With rev-vdW-DF2, we obtain for the band of the rock of CH3 bonded to C (mixed with the C-C stretch of CH3 bonded to C; the 3rd highest in wavenumber of 5 such; 4 modes per cell) at the reacting site after the step O-SiMe3* + [AlMe2(OiPr)]2 → O-Al2Me3(OiPr)2* + SiMe4 (earlier: SiMe3(NMe2) binds at O-H and loses NMe2 as HNMe2) on α-cristobalite SiO2(101) with 4.9 single silanols per nm² (1.6 nm² cell) (remark: not checked against measurements; the product may have lower forms) an I<sub>IR</sub> per cell (E ⊥ surface) of 6.2 km/mol.
Calculations on the band of the twist of GeH2 bonded to two Si (mixed with the wag of GeH2 bonded to two Si; one mode per cell) at the reacting site before the step H* + H* → H2(g) (with both atoms from the first of two neighbouring top atoms that aren't dimerised (SiH-H and GeH-H); each site atom also has an outer H) on (2×1) phase of H-covered Si(001) (cell covering 2.4 square nanometres) with r2SCAN+rVV10 (remark: not checked against measurements) yield an I<sub>IR</sub> per cell (E ⊥ surface) of 0.0 km/mol.